compound	space group	case	theory	remark	result
Hf3Co6AlIn2	#71	-	r2SCAN	-	density ρ 10.95 g cm⁻³; mean nearest-neighbour distance 2.608 Å; a-axis lattice constant 4.339 Å; length of lattice vector b 6.148 Å; lattice constant c 13.03 Å; mean separation ⟨d⟩ between aluminum and its 8 closest neighbors 2.593 Å
Rb2MnPbS4	#121	-	r2SCAN	not the ground state	maximum zone-centre vibrational frequency of the computational cell 316.4 cm-1; max. atomic spin moment ms 4.385 μ_B
BaCa3Zn4Ge4	C2/m	-	PBEsol	-	wavenumber of the lowest-lying optical phonon at the Brillouin zone centre (negative if imaginary) 52.58 cm-1
SrHfSi2O7	#63	-	PBEsol	-	electron band mass 0.45 m_0
LaBiGa2O6	#146	-	PBEsol	-	wavenumber of the lowest-lying optical phonon at the Brillouin zone centre (negative if imaginary) 89.69 cm-1
AgSn2Te3	Immm	-	HSE06	without LO-TO splitting	ω_max(Γ) 119 cm-1
K2Ag2ThS4	#12	-	r2SCAN	-	atomic volume 25 Å³/atom
VMnIrNi	#47	+2% [100] uniaxial strain	PBEsol+SOC	doubtful	electronic density of states near the Fermi level (within about 0.2 eV) 0.984 states/eV per atom; max. atomic spin moment ms 2.543 μ_B; maximum absolute m_orb over all atomic sites 0.032 μ_B
TiTa2W3	P4/mmm	-	r2SCAN+SOC	-	formation energy per atom 0.0 eV atom⁻¹
Ba2AuCu	R3m	+2.4% uniaxial strain along [1-100]	PBEsol	-	atomic volume 36 Å³/atom
BiSbV2O8	#3	biaxially strained by +1.5% in the (100) plane	r2SCAN	-	maximum distance from V to its first-shell neighbors 1.755 Å; lattice strain Δd/d0 of the (100) planes 0.323 %
ordered ZnS0.75Te0.25	#160	-4.5% strain along [0001], no Poisson relaxation	HSE06	without LO-TO splitting	ω_max(Γ) 357 cm-1